{"formula": "hexagonal WVTe4", "sg": "P-6m2, no. 187", "xc": "TASK", "maximum local spin moment [μ_B]": 1.524}